{"formula": "CrTa11", "sg": "Cmmm, No. 65", "case": "at 16 GPa", "xc": "DFT-PBEsol", "density of states within about 0.4 eV of the Fermi energy [states/eV per atom]": 1.170}